CaInO2Cl [C2/m, No. 12] | DFT (PBEsol) | lowest optical phonon at the zone centre (negative if imaginary): 79.48 cm⁻¹
NiAg2Cu4 [I4mm, No. 107] | DFT (PBEsol) | lowest optical phonon at the zone centre (negative if imaginary): 77.26 cm⁻¹
Pb5CdS6 [P-3m1] | PET-MAD-S 1.6 (machine-learned potential) | lowest optical phonon at the zone centre (negative if imaginary): 27.81 cm⁻¹
Ga2Si2O7 [P2_1/c, No. 14] | SevenNet-l3i5 (machine-learned potential) | lowest optical phonon at the zone centre (negative if imaginary): 95.90 cm⁻¹
MoRuAl4 [Cmmm] | DFT (PBEsol) | lowest optical phonon at the zone centre (negative if imaginary): -90.66 cm⁻¹
MgY3Ir3Zn2 [Amm2, No. 38] | DFT (PBEsol) | lowest optical phonon at the zone centre (negative if imaginary): 86.80 cm⁻¹
Co2CuAl4 [I4/mmm] | MACE-MPA-0 (machine-learned potential) | lowest optical phonon at the zone centre (negative if imaginary): 96.31 cm⁻¹
LaRu2NiGa4 [R-3m, No. 166] | SevenNet-l3i5 (machine-learned potential) | lowest optical phonon at the zone centre (negative if imaginary): 73.00 cm⁻¹
ZrTi2Sn2S10 [C2/m, No. 12] | rVV10 | lowest optical phonon at the zone centre (negative if imaginary): 27.80 cm⁻¹
Hf2TiSi2 [P4/mbm, No. 127] | DFT (PBEsol) | lowest optical phonon at the zone centre (negative if imaginary): 95.43 cm⁻¹
Ta4NbGe3 [I4/mcm, No. 140] | SevenNet-l3i5 (machine-learned potential) | lowest optical phonon at the zone centre (negative if imaginary): 63.11 cm⁻¹
SrBiO2Cl [P2_1/m, No. 11] | DFT (PBEsol) | lowest optical phonon at the zone centre (negative if imaginary): 66.55 cm⁻¹
Sc8Ta [I4/mmm, No. 139] | DFT (PBEsol) | lowest optical phonon at the zone centre (negative if imaginary): 106.8 cm⁻¹
LaY4Ag [P4/mmm, No. 123] | MACE-MPA-0 (machine-learned potential) | lowest optical phonon at the zone centre (negative if imaginary): 47.27 cm⁻¹
YAuCuSi2 [I-4m2, No. 119] | DFT (PBEsol) | lowest optical phonon at the zone centre (negative if imaginary): 95.40 cm⁻¹
La3RhNi2Sn3 [P-62m, No. 189] | SevenNet-0 (machine-learned potential) | lowest optical phonon at the zone centre (negative if imaginary): 58.85 cm⁻¹
Mg2HgSe3 [Cc, No. 9] | DFT (PBEsol) | lowest optical phonon at the zone centre (negative if imaginary): 27.63 cm⁻¹
Bi5SbS4Te5 [Cm, No. 8] | PET-OMat-S+D3(BJ) (machine-learned potential) | lowest optical phonon at the zone centre (negative if imaginary): 32.97 cm⁻¹
Pt5Al [P4/mmm] | PET-OMat-S (machine-learned potential) | lowest optical phonon at the zone centre (negative if imaginary): 50.61 cm⁻¹
Y5SnS4 [I4/m] | MACE-MPA-0 (machine-learned potential) | lowest optical phonon at the zone centre (negative if imaginary): 67.64 cm⁻¹
Ti4Ta4W3 [C2/m, No. 12] | DFT (PBEsol) | lowest optical phonon at the zone centre (negative if imaginary): 42.81 cm⁻¹
BaMnP [P4/nmm, No. 129] | DFT (PBEsol) | lowest optical phonon at the zone centre (negative if imaginary): 64.45 cm⁻¹
InSb3Se6 [P2_1/m, No. 11] | MACE-MPA-0 (machine-learned potential) | lowest optical phonon at the zone centre (negative if imaginary): 17.78 cm⁻¹
Sr2In2Al [C2/m, No. 12] | MACE-MPA-0 (machine-learned potential) | lowest optical phonon at the zone centre (negative if imaginary): 48.14 cm⁻¹